First-principles data

| formula | space group | case | functional | remark | result |
|---|---|---|---|---|---|
| gallium zinc oxide (amorphous, 5 Ga per 1 Zn) | - | O atom (bonded to 3 Ga; 3.45 Å from the defect) at interstitial H (charge -1; as a hydroxyl; nearest metals Zn at 2.5 Å, Ga at 2.5 Å, Ga at 2.6 Å, Ga at 2.6 Å and Ga at 2.8 Å) | HSE06 on r²SCAN geometries | such values missed their lab check; a learned potential made the glass; metals trap two of the electrons | quadrupole coupling C_Q of ¹⁷O 5.66 MHz |
| 4H-SiC | - | defect pair of an As-for-Si substitution and a Ga-for-Si substitution, minimum-energy configuration at every charge state | r2SCAN | not checked against measurements | lowest principal value of the elastic dipole (positive if it expands the crystal) (charge 0) 8.6 eV; middle principal value of the elastic dipole (positive if it expands the crystal) (charge 0) 8.9 eV; highest principal value of the elastic dipole (positive if it expands the crystal) (charge 0) 8.9 eV |
| NbN | #225 | sheared along [001] on (110), cell otherwise free to relax | r2SCAN | in r2SCAN the structure is unstable, or nearly so, even before it's strained | volume change (at 15.8% shear strain) 0.1 %; volume change (at 17.5% shear strain) 0.1 %; volume change (at 21% shear strain) 0.0 %; volume change (at 24.5% shear strain) 0.0 %; volume change (at 28% shear strain) -0.1 %; volume change (at 31.5% shear strain) -0.2 % |
| amorphous In-Ga-Zn-O (In:Ga:Zn = 2:1:3) | - | Ga atom (bonded to 5 O at 1.87 to 1.98 Å), undefected host, quenched structure no. 3 | HSE06 on r²SCAN geometries | such values missed their lab check; a learned potential made the glass | quadrupole coupling C_Q of ⁷¹Ga 11.5 MHz |
| second intermediate in the aqueous cleavage of the Si-As bond of SiF3-AsH2 (a cluster model of arsenic-doped silicon) by water | - | 3 further explicit waters, in pure water, associative path; at this point: adduct | B3LYP-D4/C-PCM | - | Si-As distance (bond to the leaving group) 2.378 Å; Si-O distance (new bond) 1.697 Å; angle between the new bond and the bond to the leaving group 119 degrees |
| monoclinic HfO2(010) between TiN(001) electrodes | - | O atom (bonded to 3 Hf at 2.08 to 2.16 Å and 1 Ti at 2.23 Å; 2.9 Å from the defect's centre; 2.2 Å into the monoclinic HfO2(010) from the electrode's outer plane) at an O vacancy (2.2 Å into the monoclinic HfO2(010) from the electrode's outer plane) in a stack | r2SCAN | one small model of the interface; the stack has a lower, rebuilt form | Bader charge of O (ground state) -1.38 e; gain of electrons on the atom with a core hole (in the bands within about 1 eV of the Fermi level) -0.01 |
| Zr(CH3C(CH2)CH3)Cl3 adsorbed on Al-terminated D023-ZrAl3(110) | - | - | optB88-vdW//rev-vdW-DF2 | the same calculation in rev-vdW-DF2 missed its lab check | formation energy (against Zr(s), CH4(g), HCl(g) and H2(g)) -3.98 eV |
| individual manganese atom adsorbed on the (111) surface of aluminum under an equibiaxial compressive strain of 1.5% | - | - | RPBE | the same calculation in r2SCAN+rVV10 missed its lab check on metal adatoms | adsorption energy from the free atom (negative if bound) -1.857 eV |
| H-terminated Ge(110) (one H per surface Ge atom) | - | etch step (*Ge)(*GeH)2Ge(NH2) + H2O(g) → (*Ge)(*GeH)Ge(NH2)(OH) + *GeH2 (H2O breaking the Ge-Ge chain bond), simulation box with 1.36 nm² in-plane area | r²SCAN+rVV10 | - | length of the new Ge-O bond in the product 1.81 Å; length of the new Ge-H bond in the product 1.53 Å |
| the reaction Si3H8* → SiH3SiH2* + SiH3* on Si-terminated PtSi(011) (axes b < a < c) precovered with 4.4 PF3 per nm² | - | 1.58 nm² cell | rev-vdW-DF2 | this method missed its lab check on clean surfaces' barriers; the layer has a lower arrangement that the search missed; the layer rearranges into a lower form than its reference; the search may have missed a lower arrangement of the layer; only an estimate, as no saddle converged | energy of the transition state relative to the gas-phase reactant -0.67 eV; energy of the transition state less that on the clean surface, both relative to the gas -0.78 eV |
| amorphous In-Zn oxide (In:Zn = 1:2) | - | O atom (neighbours Zn at 1.96 Å (which has 4 O), Zn at 2.03 Å (4 O), Zn at 2.05 Å (4 O), Zn at 2.24 Å (5 O)), defect-free, quenched sample 2, 1 eV broadening, energy scale calibrated to ZnO's measured peak | r²SCAN with a full core hole | not checked against measurements; a learned potential made the glass | peak cross-section of the O K-edge absorption (1st of 3 peaks) 1.15 Mb; peak cross-section of the O K-edge absorption (2nd of 3 peaks) 0.71 Mb; peak cross-section of the O K-edge absorption (3rd of 3 peaks) 0.44 Mb |
| Co atom inserted into amorphous Ta3N5 | - | q = +1, E_F = E_g/2 above the VBM, average of the lowest-energy sites of all cells | HSE06 on r²SCAN geometries | not checked against measurements; a learned potential made the glass; the glass settled further in some cells | solution energy (against a free Co atom) -4.33 eV |
| gallium zinc oxide (amorphous, 1 Ga per 5 Zn) | - | O atom (bonded to 4 Zn; 2.71 Å from the defect) at an O vacancy with one H 2.8 Å away (charge -1; as H on metal; the missing O was bonded to 1 Ga and 2 Zn; the metals nearest to the vacant site are Zn at 1.5 Å, Ga at 1.6 Å, Zn at 1.9 Å, Zn at 3.2 Å and Zn at 3.5 Å) | LAK on r²SCAN geometries | such values missed their lab check; a learned potential made the glass; metals trap two of the electrons, and in HSE06 such forms are almost never as stable as charge +1 | quadrupole coupling C_Q of ¹⁷O 3.12 MHz |
| monoclinic ZrO2 | #14 | defect pair of a La-for-Zr substitution and an Y-for-Zr substitution, charge 0, atom: Y with 7 O at 2.13 to 2.47 Å, part of the defect | r²SCAN ΔSCF | such values missed their lab check, which had only other elements | core-level Y 3d binding-energy shift (relative to Y on Zr's site at charge -1) 0.48 eV; initial-state part of the Y 3d shift (relative to Y on Zr's site at charge -1) 0.46 eV; final-state (screening) part of the Y 3d shift (relative to Y on Zr's site at charge -1) 0.02 eV |
| the reaction CNH* → CN* + H* on Al/Cu-terminated η2-CuAl(001) (axes b < c < a) | - | - | r²SCAN+rVV10//rev-vdW-DF2 | not checked against measurements | reaction energy (each species adsorbed separately) -0.60 eV |
| tungsten vacancy close to the a-HfO2/ML-WSe2 interface | - | monolayer WSe2 side of interface 2, 3.2 Å in, site with 6 Se neighbours | TASK | one site in one model; one charge is only metastable; the same calculation in HSE06 missed its lab check | transition level above valence band of monolayer WSe2 (+1/0) -0.17 eV |
| Al3Ni | #62 | C substituting for Al in an off-center position, 8d Wyckoff site of Al | RPBE + defect scattering theory | not checked against measurements; another form has nearly the same energy | residual resistivity in the dilute limit (averaged over directions) 32.1 μΩ cm per at.% |
| missing O atom with S added, near the boundary of amorphous HfO2 on amorphous In2O3 | - | at a depth of 2.4 Å in amorphous In2O3 from interface 1 | HISS | one site in one model; the glass itself may hold the carrier; the passivant doesn't stay bonded at the defect; a nearby site is lower; a lower state of another sort isn't counted; includes a wider rearrangement of the stack; the same calculation in HSE06 missed its lab check | transition level above valence band of amorphous In2O3 (+6/+4) 2.69 eV |
| indium gallium oxide (amorphous, 1 In per 5 Ga) | - | O atom (bonded to 1 In and 2 Ga; 2.80 Å from the defect) at interstitial H (charge +1; as a hydroxyl; nearest metals Ga at 2.3 Å, Ga at 2.5 Å, Ga at 2.6 Å, Ga at 2.7 Å and Ga at 2.9 Å) | r2SCAN | such values missed their lab check; a learned potential made the glass | quadrupole coupling C_Q of ¹⁷O 4.53 MHz; field-gradient asymmetry η 0.81 |
| amorphous In-Ga-Zn-O (In:Ga:Zn = 2:3:1) | - | In atom (with a share of the trapped electrons; neighbours O at 2.08, 2.12, 2.12 and 2.36 Å; nearest metal Zn at 2.53 Å; 2.2 Å from the defect) at an O vacancy with one H 2.9 Å away (charge -1; as H on metal; the missing O was bonded to 2 In and 2 Ga; the metals nearest to the vacant site are Zn at 0.9 Å, In at 2.2 Å, In at 2.4 Å, Ga at 2.6 Å and Zn at 3.4 Å) | r2SCAN | not checked against measurements; a learned potential made the glass; metals trap two of the electrons, and in HSE06 such forms are almost never as stable as charge +1; without the cell's charged background, about 0.2 eV higher per unit of positive charge; with the core hole its sign may differ | initial-state In 1s binding-energy shift (relative to its element's mean in the defect-free film) -0.08 eV; initial-state In 1s binding-energy shift (relative to the same atom without the defect) 0.06 eV |
| cluster of 5 Ni atoms on a single layer of 1T-PtSe2 | - | minimum-energy configuration found, non-reacted with the surface | PBEsol | the same calculation in r2SCAN+rVV10 missed its lab check; rests on an intact structure that is metastable against reacting with the surface; a cluster changed between flat and heaped in this method; the heaped form may be barely stable, or a saddle; the flat form isn't level | binding energy per atom against isolated adatoms (positive if bound) 0.26 eV; energy to detach one atom as an isolated adatom 0.61 eV; energy per atom relative to the bulk metal 1.63 eV; binding energy per atom against free atoms (positive if bound) 3.83 eV; energy to split into adsorbed clusters of 3 and 2 atoms 0.91 eV |
| non-crystalline GeSe | - | reaction Ge-Ge + H2O → Ge-OH + H-Ge of one molecule with one Ge-Ge bond, a 2.59-Å bond chosen so that both the transition state and the product are low in energy, with 2 Se and 1 Ge on the attacked Ge and 3 Se and 1 Ge on the leaving Ge at 107°, 116° and 122° to the bond | transition-state theory on r²SCAN+rVV10 | not checked against measurements; a learned potential made the glass; may be several orders of magnitude too high; the highest of 2 saddles; no tunnelling or back reaction | log10 of the rate constant in s⁻¹ (once the molecule is beside the bond, 25 °C) 4.0; log10 of the rate per bond in s⁻¹ (in equilibrium with the gas at 1 bar, 25 °C) -2.1 |
| SiO2 on the polar faces of 4H-SiC | - | Si atom (bonded to 3 O at 1.61 to 1.81 Å and 1 Si at 2.59 Å; 2.2 Å from the defect's centre; 2.0 Å into the amorphous SiO2 from the interface at the Si face (0001) of 4H-SiC) at an O vacancy with added 2 H (charge +2; 1.2 Å into the amorphous SiO2 from the interface at the Si face (0001) of 4H-SiC) in a stack | HSE06 ΔSCF | atoms' shifts narrowly missed their lab check; one small model of the interface; the passivant doesn't stay bonded at the defect; the frozen core made Si's shifts 12% too large in test molecules; includes this model's interface dipole | core-level Si 2p binding-energy shift (relative to the mean line inside the 4H-SiC without the defect) 3.11 eV |
| pre-reaction complex of the gas-phase protolysis Ta(NH2)Cl4 + NH3 → Ta(NH2)2Cl3 + HCl | - | singlet state | ωB97M-V//ωB97X-D3(BJ) | not checked against measurements | enthalpy at 298 K relative to the separated reactants -97.3 kJ/mol |
| reaction Ru(EtCp)2* → Ru(cyclo[C(CH2CH3)CCHCHCH])(EtCp)* + H* on Ru(10-15) precovered with 5.9 O per nm² | - | slab area 1.69 × 10⁻¹⁴ cm² per cell | rev-vdW-DF2 | this method missed its lab check on clean surfaces' barriers; the layer rearranges into a higher form than its reference, and a lower one may exist; the search may have missed a lower arrangement of the layer | energy of the transition state relative to the gas-phase reactant -1.33 eV |
| the aqueous reaction H2O2 + Ge(OH)(GeH3)2(OGeH3) → Ge(OH)(OOH)(GeH3)2 + GeH3(OH) | - | undissociated molecules at 1 mol/L in pure water, no explicit solvent | ωB97M-V/C-PCM//B3LYP-D4 | checked against only a few measurements | Gibbs energy of reaction at 25 °C 2.8 kJ/mol |
| the reaction Zn(C2H5)2* → Zn(C2H5)* + C2H5* on Ir(111) precovered with 4.8 C2H5 per nm² | - | 1.03 nm² cell | rev-vdW-DF2 | - | Zn-C distance in the transition state (breaking bond) 2.17 Å; magnitude of the transition state's imaginary frequency (rigid slab) 39 cm-1; net Bader charge on the adsorbate in the transition state 0.18 e; zero-point correction to the forward barrier 0.00 eV |
| InAl3As4 | #215 | C-for-As substitution, chemically ordered alloy | r²SCAN with HSE06 band edges | this method missed its lab check | highest stable charge 0.00 e; lowest stable charge -1 e |
| amorphous In-Ga-Zn-O (In:Ga:Zn = 3:1:1) | - | O atom (bonded to 4 In; 2.93 Å from the defect) at an O vacancy (charge +2; the missing O was bonded to 2 In and 1 Ga; nearest metals Ga at 2.1 Å, In at 2.2 Å, In at 2.3 Å, In at 3.2 Å and Zn at 3.3 Å) | LAK on r²SCAN geometries | such values missed their lab check; a learned potential made the glass; includes a lasting rearrangement of the glass | quadrupole coupling C_Q of ¹⁷O 1.78 MHz |
| diamond cubic Si | - | defect pair of a substitutional Zn dopant and a Co interstitial, charge 0, spin 1/2, about Cs symmetry, nucleus: Si with 3 Si at 2.33 to 2.37 Å, 1 Zn at 2.44 Å and 1 Co at 2.64 Å, 2.64 Å from the atom with the most spin, mean of 2 alike | HSE06 | the ground state is unsure; may be spin-contaminated; the isotropic part lacks core polarization | isotropic ²⁹Si hyperfine coupling a -16.8 MHz; axial ²⁹Si hyperfine coupling b (A∥ = a + 2b) 4.92 MHz |
| the reaction Al(C2H5)3* → Al(C2H5)2* + C2H5* on Al/Ni-terminated NiAl(110) precovered with 1.2 iPr-dad per nm² | - | 1.64 nm² cell, iPr-dad: 1,4-diisopropyl-1,4-diazabutadiene | RPBE//rev-vdW-DF2 | no saddle, and the path may rise further; the reactant is unbound in this method, so this means little | energy of the proposed path's top above the adsorbed reactant 0.00 eV |
| Ta2AlC | #194 | F bound to the C vacancy, F at C vacancy, 3 Ta and 3 Al neighbours, vacancy formation included, F from HF releasing H2, elemental C reference | PBEsol on rescaled r²SCAN geometries | not checked against measurements; a site further from the vacancy may bind it more | solution energy (without zero-point energy) 3.68 eV; solution energy (with zero-point energy from r2SCAN) 3.64 eV |